{"compound": "bare TiN(100) versus amorphous Si3N4 with 4.3 NH2 and 4.3 NH per nm²", "system": "initial uptake of bis(ethylcyclopentadienyl)ruthenium after the inhibitor 1-hexyne (100 Pa; a layer with a one-molecule gap in each cell wherever it stays), precursor at 10 Pa", "method": "transition-state theory on rev-vdW-DF2//r2SCAN+rVV10 (no better than guessing on published processes)", "remark": "this method missed its lab check on sticking probabilities; first steps on ideal surfaces, not a film's selectivity; one patch of a glass that a learned potential made; the limits are for a further step that takes 1 s or no time; the slab has a lower form; this approach missed its lab check on selectivity; uptake on Si3N4 is rough; uptake on TiN(100) may be too low", "lower limit of log10 of the uptake rate on TiN(100) over that on Si3N4 (150 °C)": 14.8, "lower limit of log10 of the uptake rate on TiN(100) over that on Si3N4 (350 °C)": 10.2, "upper limit of log10 of the uptake rate on TiN(100) over that on Si3N4 (150 °C)": 18.7, "upper limit of log10 of the uptake rate on TiN(100) over that on Si3N4 (350 °C)": 12.9}